First-principles data

According to PET-OMat-S (machine-learned potential), DyAu2Al2 (space group P4/nmm) has a lowest ω_opt(Γ) (< 0 if imaginary) of 46.29 cm⁻¹.
At the EAM (force field) level, CoAgCu2 (space group R3m) shows a lowest ω_opt(Γ) (< 0 if imaginary) of 59.80 cm⁻¹.